Calculated properties

Zn0.3125Mg0.6875S0.0625Te0.9375/CdTe on CdTe(001); HSE06+SOC; conduction band discontinuity ΔE_c (positive if higher in CdTe): -0.655 eV; valence band discontinuity ΔE_v (positive if higher in Zn0.3125Mg0.6875S0.0625Te0.9375): -0.342 eV; calculated band gap E_g of Zn0.3125Mg0.6875S0.0625Te0.9375: 2.264 eV; calculated band gap E_g of CdTe: 1.266 eV
interface of ZnS0.0625Se0.9375 with aluminum arsenide, coherently strained to (110)-oriented Ge; HSE06+SOC (remark: this method failed a lab check: barrier for electrons); conduction band discontinuity ΔE_c (positive if higher in AlAs): 0.180 eV
interface of aluminum antimonide with In0.875Ga0.125As0.875Sb0.125, coherently strained to (001)-oriented GaSb; HSE06+SOC; conduction band discontinuity ΔE_c (positive if higher in In0.875Ga0.125As0.875Sb0.125): -1.366 eV; valence band discontinuity ΔE_v (positive if higher in AlSb): 0.052 eV; calculated band gap E_g of AlSb: 1.456 eV; calculated band gap E_g of In0.875Ga0.125As0.875Sb0.125: 0.143 eV
interface of strontium stannate with lead hafnate, coherently strained to (001)-oriented Sr0.5Pb0.5Hf0.5Sn0.5O3; a dielectric-dependent hybrid+SOC (remark: this method failed a lab check: barrier for electrons); conduction band discontinuity ΔE_c (positive if higher in PbHfO3): 0.805 eV
interface of barium titanate with Ba0.5Ca0.5HfO3, coherently strained to (001)-oriented Ba0.5Ca0.5HfO3; a dielectric-dependent hybrid+SOC (remark: this method failed a lab check: barrier for electrons); conduction band discontinuity ΔE_c (positive if higher in Ba0.5Ca0.5HfO3): 2.199 eV
interface of β-Ga2O3 with β-Al1.25Ga0.75O3, coherently strained to (010)-oriented β-Al0.75Ga1.25O3; a dielectric-dependent hybrid+SOC; conduction band discontinuity ΔE_c (positive if higher in β-Al1.25Ga0.75O3): 1.324 eV; calculated band gap E_g of β-Ga2O3: 5.204 eV; calculated band gap E_g of β-Al1.25Ga0.75O3: 6.595 eV
interface of Al0.25Ga0.75As with In0.4375Al0.5625P, coherently strained to (110)-oriented GaAs; HSE06+SOC; conduction band discontinuity ΔE_c (positive if higher in In0.4375Al0.5625P): -0.085 eV; valence band discontinuity ΔE_v (positive if higher in Al0.25Ga0.75As): 0.658 eV; calculated band gap E_g of Al0.25Ga0.75As: 1.624 eV; calculated band gap E_g of In0.4375Al0.5625P: 2.196 eV
interface of Hg0.4375Cd0.5625Te with CdSe0.4375Te0.5625, coherently strained to (001)-oriented CdTe; HSE06+SOC; conduction band discontinuity ΔE_c (positive if higher in CdSe0.4375Te0.5625): 0.211 eV; valence band discontinuity ΔE_v (positive if higher in Hg0.4375Cd0.5625Te): 0.333 eV; calculated band gap E_g of Hg0.4375Cd0.5625Te: 0.516 eV; calculated band gap E_g of CdSe0.4375Te0.5625: 1.060 eV